Computed values

## AgHfNi$_{4}$ (F$\bar{4}$3m, cubic)
PET-OMat-S (machine-learned potential) results
ν$_{VRH}$: 0.292
speed of sound (longitudinal, polycrystalline): 5.132 km/s
isotropic aggregate V$_{S}$: 2.783 km/s
Θ$_{D}$ (elastic): 391.9 K